DFT results

α-cristobalite SiO2(101) with a single-silanol density of 4.9 nm⁻², band of the bend of OH bonded to Hf (mixed with the torsion of OH bonded to Si; one mode per cell) at the reacting site after the step Hf-O-H* + HfCl4 → Hf-O-HfCl3* + HCl (earlier: HfCl4 binds at O-H and loses Cl as HCl, then H2O replaces the grafted group's Cl with OH, releasing HCl (three times)), 1.6 nm² cell; r2SCAN+rVV10 (remark: the product may have lower forms); weight of the assigned motion in the band: 66 %